First-principles data

According to r²SCAN on r²SCAN+rVV10 geometries, a surface Ir atom (bonded to 9 Ir, and to O of the adsorbate; level with the adsorbate-free surface's top heavy atom; one of 2 alike) beside intact adsorbed Si(OEt)4 on clean Ir(111) (adsorption density 0.98 nm⁻²) has a Bader effective charge of iridium in the ground state of 0.07 e and a final-state partial charge on Ir from Bader analysis, including the charge of the core hole of -0.09 e.